Calculated properties

Crystal & Case & Functional & Remark & Result \\
\hline
reaction Ti(Cp)* → Ti* + (Cp)* on Al-terminated Al3Ti(110) & - & harmonic transition-state theory on rev-vdW-DF2 & this method missed its lab check on barriers & base-10 logarithm of the forward reaction rate constant in s⁻¹ at 200 °C -12.5; base-10 logarithm of the forward reaction rate constant in s⁻¹ at 300 °C -8.0; base-10 logarithm of the forward reaction rate constant in s⁻¹ at 400 °C -4.9; log10 of the backward rate constant in site⁻¹ s⁻¹ at 300 °C and unit coverages 8.9 \\
Ir(111): cyclo[CCHCHCHCHCH]* → cyclo[CCCHCHCHCH]* + H* & - & harmonic transition-state theory on r²SCAN+rVV10//rev-vdW-DF2 & the same calculation in rev-vdW-DF2 missed its lab check on barriers & base-10 logarithm of the forward reaction rate constant in s⁻¹ at 200 °C 2.1; base-10 logarithm of the forward reaction rate constant in s⁻¹ at 300 °C 4.2; base-10 logarithm of the forward reaction rate constant in s⁻¹ at 400 °C 5.7; log10 of the backward rate constant in site⁻¹ s⁻¹ at 300 °C and unit coverages 5.1 \\
Ru(10$\bar{1}$1): cyclo[C(CHCH$_{3}$)CHCH(O)CHCH]* → cyclo[C(CCH$_{3}$)CHCH(O)CHCH]* + H* & - & harmonic transition-state theory on optB88-vdW//rev-vdW-DF2 & the same calculation in rev-vdW-DF2 missed its lab check on barriers & base-10 logarithm of the forward reaction rate constant in s⁻¹ at 200 °C 9.4; base-10 logarithm of the forward reaction rate constant in s⁻¹ at 300 °C 10.0; base-10 logarithm of the forward reaction rate constant in s⁻¹ at 400 °C 10.5; log10 of the backward rate constant in site⁻¹ s⁻¹ at 300 °C and unit coverages 7.6 \\
splitting of surface-bound TiBr$_{4}$ into adsorbed TiBr$_{3}$ and one bromine adatom on the silicon-terminated (111) face of C54-structure TiSi$_{2}$ precovered with 8.8 extra silicon atoms per square nanometer & slab area 1.36 × 10⁻¹⁴ cm² per cell & harmonic transition-state theory on RPBE//rev-vdW-DF2 & may be too fast, as any rise to the separated fragments isn't counted; the reactant is unbound in this method, so this means little & base-10 logarithm of the forward reaction rate constant in s⁻¹ at 200 °C 7.9; base-10 logarithm of the forward reaction rate constant in s⁻¹ at 300 °C 8.7; base-10 logarithm of the forward reaction rate constant in s⁻¹ at 400 °C 9.3 \\
reaction AlBr* + H* → Al* + HBr* on Al-terminated γ-TiAl(110) & - & harmonic transition-state theory on optB88-vdW//rev-vdW-DF2 & the same calculation in rev-vdW-DF2 missed its lab check on barriers; only an estimate, as no saddle converged & log10 k$_{fwd}$ (s⁻¹ per site, unit coverages) at 200 °C -13.1; log10 k$_{fwd}$ (s⁻¹ per site, unit coverages) at 300 °C -8.4; log10 k$_{fwd}$ (s⁻¹ per site, unit coverages) at 400 °C -5.1; log10 of the backward rate constant in site⁻¹ s⁻¹ at 300 °C and unit coverages 12.3 \\
the reaction O2* → 2 O* on Al/Sc-terminated Al3Sc(111) & - & harmonic transition-state theory on RPBE//rev-vdW-DF2 & it probably has a faster way to split & base-10 logarithm of the forward reaction rate constant in s⁻¹ at 200 °C 12.9; base-10 logarithm of the forward reaction rate constant in s⁻¹ at 300 °C 12.9; base-10 logarithm of the forward reaction rate constant in s⁻¹ at 400 °C 12.9; log10 of the backward rate constant in site⁻¹ s⁻¹ at 300 °C and unit coverages -32.9; log10 of the reactive sticking coefficient at 300 °C 0.0 \\
CH$_{3}$CC* decomposition to CH$_{2}$CC* + H* over Mo/N-terminated β-Mo$_{2}$N(001) & - & harmonic transition-state theory on r²SCAN+rVV10//rev-vdW-DF2 & the same calculation in rev-vdW-DF2 missed its lab check on barriers & base-10 logarithm of the forward reaction rate constant in s⁻¹ at 200 °C 9.7; base-10 logarithm of the forward reaction rate constant in s⁻¹ at 300 °C 10.1; base-10 logarithm of the forward reaction rate constant in s⁻¹ at 400 °C 10.4 \\
the reaction MoHCp(CO)2* → MoCp(CO)2* + H* on Mo(110) & - & harmonic transition-state theory on optB88-vdW//rev-vdW-DF2 & the same calculation in rev-vdW-DF2 missed its lab check on barriers & base-10 logarithm of the forward reaction rate constant in s⁻¹ at 200 °C 12.9; base-10 logarithm of the forward reaction rate constant in s⁻¹ at 300 °C 13.0; base-10 logarithm of the forward reaction rate constant in s⁻¹ at 400 °C 13.1; log10 of the backward rate constant in site⁻¹ s⁻¹ at 300 °C and unit coverages 9.2 \\
SiClN(CH$_{3}$)$_{2}$* -> SiN(CH$_{3}$)$_{2}$* + Cl* on δ-Ni$_{2}$Si(100) with Ni termination, in the b < a < c setting & - & harmonic transition-state theory on r²SCAN+rVV10//rev-vdW-DF2 & the same calculation in rev-vdW-DF2 missed its lab check on barriers & base-10 logarithm of the forward reaction rate constant in s⁻¹ at 200 °C 9.5; base-10 logarithm of the forward reaction rate constant in s⁻¹ at 300 °C 10.2; base-10 logarithm of the forward reaction rate constant in s⁻¹ at 400 °C 10.8; log10 of the backward rate constant in site⁻¹ s⁻¹ at 300 °C and unit coverages 9.9 \\
the reaction CH2CHCH2* + O* → CH2CCH2* + OH* on Cu(111) & - & harmonic transition-state theory on r²SCAN+rVV10//rev-vdW-DF2 & the same calculation in rev-vdW-DF2 missed its lab check on barriers & log10 k$_{fwd}$ (s⁻¹ per site, unit coverages) at 200 °C 1.5; log10 k$_{fwd}$ (s⁻¹ per site, unit coverages) at 300 °C 3.5; log10 k$_{fwd}$ (s⁻¹ per site, unit coverages) at 400 °C 4.9; log10 of the backward rate constant in site⁻¹ s⁻¹ at 300 °C and unit coverages 5.8 \\
the reaction (CH3)2NNH2* → N(CH3)2* + NH2* on N/Ti-terminated TiN(100) & - & harmonic transition-state theory on RPBE//rev-vdW-DF2 & - & base-10 logarithm of the forward reaction rate constant in s⁻¹ at 200 °C 9.4; base-10 logarithm of the forward reaction rate constant in s⁻¹ at 300 °C 10.1; base-10 logarithm of the forward reaction rate constant in s⁻¹ at 400 °C 10.5; log10 of the backward rate constant in site⁻¹ s⁻¹ at 300 °C and unit coverages -7.6; log10 of the reactive sticking coefficient at 300 °C -8.2 \\
the reaction CH3NCH* → CH3N* + CH* on Co(0001) & - & harmonic transition-state theory on r²SCAN+rVV10//rev-vdW-DF2 & the same calculation in rev-vdW-DF2 missed its lab check on barriers; the barrier may be too low, as DFT didn't follow the whole path & base-10 logarithm of the forward reaction rate constant in s⁻¹ at 200 °C 2.3; base-10 logarithm of the forward reaction rate constant in s⁻¹ at 300 °C 4.2; base-10 logarithm of the forward reaction rate constant in s⁻¹ at 400 °C 5.6; log10 of the backward rate constant in site⁻¹ s⁻¹ at 300 °C and unit coverages 3.5 \\
conversion of surface-bound cyclo[CCH(O)CH$_{2}$CH$_{2}$CCHCH$_{2}$CH$_{2}$] to cyclo[CCH(O)CH$_{2}$CH$_{2}$CCHCH$_{2}$CH] by O adatoms, with OH* as co-product, on Rh(111) & - & harmonic transition-state theory on rev-vdW-DF2 & this method missed its lab check on barriers; only an estimate, as no saddle converged & log10 k$_{fwd}$ (s⁻¹ per site, unit coverages) at 200 °C 3.2; log10 k$_{fwd}$ (s⁻¹ per site, unit coverages) at 300 °C 5.0; log10 k$_{fwd}$ (s⁻¹ per site, unit coverages) at 400 °C 6.3; log10 of the backward rate constant in site⁻¹ s⁻¹ at 300 °C and unit coverages 3.3 \\
reaction Cu(acac)2* → Cu(CH3C(O)CHC(CH2)O)(acac)* + H* on Al-terminated θ-CuAl2(001) precovered with 21.9 Cu per nm² & 1.83 nm² cell, acac: acetylacetonate & harmonic transition-state theory on r²SCAN+rVV10//rev-vdW-DF2 & the same calculation in rev-vdW-DF2 missed its lab check on clean surfaces' barriers; the surface itself rearranges; the layer rearranges into a lower form than its reference; an adsorbed state may be short-lived; it may split as it lands; counts from the reactant's rearranged layer; the top may be too high, as its layer is in a higher form than the reactant's; the layer is metastable; may be too fast, as any rise to the separated fragments isn't counted & base-10 logarithm of the forward reaction rate constant in s⁻¹ at 200 °C 4.1; base-10 logarithm of the forward reaction rate constant in s⁻¹ at 300 °C 5.4; base-10 logarithm of the forward reaction rate constant in s⁻¹ at 400 °C 6.4 \\
NH$_{3}$* + F* → NH$_{2}$* + HF* on the Si-terminated (10$\bar{1}$1) surface of hexagonal MoSi$_{2}$ & - & harmonic transition-state theory on r²SCAN+rVV10//rev-vdW-DF2 & the same calculation in rev-vdW-DF2 missed its lab check on barriers & log10 k$_{fwd}$ (s⁻¹ per site, unit coverages) at 200 °C -0.9; log10 k$_{fwd}$ (s⁻¹ per site, unit coverages) at 300 °C 1.5; log10 k$_{fwd}$ (s⁻¹ per site, unit coverages) at 400 °C 3.1; log10 of the backward rate constant in site⁻¹ s⁻¹ at 300 °C and unit coverages 6.7 \\
splitting of W(CH$_{3}$)$_{3}$* into co-products W(CH$_{3}$)$_{2}$* and CH$_{3}$* on the (110) face of tungsten & - & harmonic transition-state theory on optB88-vdW//rev-vdW-DF2 & the same calculation in rev-vdW-DF2 missed its lab check on barriers & base-10 logarithm of the forward reaction rate constant in s⁻¹ at 200 °C 10.8; base-10 logarithm of the forward reaction rate constant in s⁻¹ at 300 °C 11.1; base-10 logarithm of the forward reaction rate constant in s⁻¹ at 400 °C 11.4; log10 of the backward rate constant in site⁻¹ s⁻¹ at 300 °C and unit coverages 4.0 \\
reaction Co(cyclo[CCHCHCHCH])(Cp)* → Co(Cp)* + cyclo[CCHCHCHCH]* on Co/Si-terminated CoSi(100) & - & harmonic transition-state theory on RPBE//rev-vdW-DF2 & - & base-10 logarithm of the forward reaction rate constant in s⁻¹ at 200 °C 8.5; base-10 logarithm of the forward reaction rate constant in s⁻¹ at 300 °C 9.3; base-10 logarithm of the forward reaction rate constant in s⁻¹ at 400 °C 9.9; log10 of the backward rate constant in site⁻¹ s⁻¹ at 300 °C and unit coverages 2.7 \\
reaction Al(CH3)3* → Al(CH3)2* + CH3* on Al-terminated RuAl(100) precovered with 2.8 CH3 per nm² & slab area 1.07 × 10⁻¹⁴ cm² per cell & harmonic transition-state theory on RPBE//rev-vdW-DF2 & may be too fast, as any rise to the separated fragments isn't counted & base-10 logarithm of the forward reaction rate constant in s⁻¹ at 200 °C 3.6; base-10 logarithm of the forward reaction rate constant in s⁻¹ at 300 °C 5.3; base-10 logarithm of the forward reaction rate constant in s⁻¹ at 400 °C 6.5; log10 of the reactive uptake coefficient at 300 °C, excluding site blocking by the layer -10.8 \\
formation of adsorbed EtCp and SiCl$_{3}$ from adsorbed cyclo[C(CH$_{2}$CH$_{3}$)(SiCl$_{3}$)CHCHCHCH] on CsCl-type RuSi(110) terminated by both ruthenium and silicon & - & harmonic transition-state theory on optB88-vdW//rev-vdW-DF2 & the same calculation in rev-vdW-DF2 missed its lab check on barriers; a much lower path may exist & base-10 logarithm of the forward reaction rate constant in s⁻¹ at 200 °C 1.5; base-10 logarithm of the forward reaction rate constant in s⁻¹ at 300 °C 3.7; base-10 logarithm of the forward reaction rate constant in s⁻¹ at 400 °C 5.2; log10 of the backward rate constant in site⁻¹ s⁻¹ at 300 °C and unit coverages -9.2; log10 of the reactive sticking coefficient at 300 °C -7.9 \\
SiH$_{3}$F* → SiH$_{3}$* + F* on the Si-terminated CoSi$_{2}$(111) surface & - & harmonic transition-state theory on RPBE//rev-vdW-DF2 & - & base-10 logarithm of the forward reaction rate constant in s⁻¹ at 200 °C 1.6; base-10 logarithm of the forward reaction rate constant in s⁻¹ at 300 °C 3.4; base-10 logarithm of the forward reaction rate constant in s⁻¹ at 400 °C 4.7; log10 of the backward rate constant in site⁻¹ s⁻¹ at 300 °C and unit coverages 0.8; log10 of the reactive sticking coefficient at 300 °C -12.4 \\
the reaction Ta(NH3)F4* → Ta(NH3)F3* + F* on N-terminated ε-TaN(10-11) & - & harmonic transition-state theory on optB88-vdW//rev-vdW-DF2 & the same calculation in rev-vdW-DF2 missed its lab check on barriers; the barrier may be too low, as DFT didn't follow the whole path & base-10 logarithm of the forward reaction rate constant in s⁻¹ at 200 °C 10.4; base-10 logarithm of the forward reaction rate constant in s⁻¹ at 300 °C 10.8; base-10 logarithm of the forward reaction rate constant in s⁻¹ at 400 °C 11.1; log10 of the backward rate constant in site⁻¹ s⁻¹ at 300 °C and unit coverages 6.6 \\
splitting of Al(C$_{2}$H$_{5}$)F$_{2}$* into AlF$_{2}$* + C$_{2}$H$_{5}$* on the mixed aluminum/iridium-terminated IrAl(110) surface & - & harmonic transition-state theory on RPBE//rev-vdW-DF2 & the saddle has no imaginary mode on a rigid slab; an earlier saddle may be higher & base-10 logarithm of the forward reaction rate constant in s⁻¹ at 200 °C 8.1; base-10 logarithm of the forward reaction rate constant in s⁻¹ at 300 °C 8.8; base-10 logarithm of the forward reaction rate constant in s⁻¹ at 400 °C 9.3; log10 of the backward rate constant in site⁻¹ s⁻¹ at 300 °C and unit coverages 7.6; log10 of the reactive sticking coefficient at 300 °C 0.0 \\
loss of one I atom from adsorbed AlFI to the Al/Co-terminated CoAl(110) surface, leaving AlF* and I* & - & harmonic transition-state theory on rev-vdW-DF2 & this method missed its lab check on barriers; a bond is so stretched that an adsorbate may be little more than its pieces & base-10 logarithm of the forward reaction rate constant in s⁻¹ at 200 °C 10.7; base-10 logarithm of the forward reaction rate constant in s⁻¹ at 300 °C 11.0; base-10 logarithm of the forward reaction rate constant in s⁻¹ at 400 °C 11.3 \\
SiCl$_{3}$I* -> SiCl$_{3}$* + I* on PtSi(011) with Si termination, in the b < a < c setting & - & harmonic transition-state theory on rev-vdW-DF2 & this method missed its lab check on barriers & base-10 logarithm of the forward reaction rate constant in s⁻¹ at 200 °C 8.2; base-10 logarithm of the forward reaction rate constant in s⁻¹ at 300 °C 9.0; base-10 logarithm of the forward reaction rate constant in s⁻¹ at 400 °C 9.5; log10 of the backward rate constant in site⁻¹ s⁻¹ at 300 °C and unit coverages -5.2; log10 of the reactive sticking coefficient at 300 °C -4.0 \\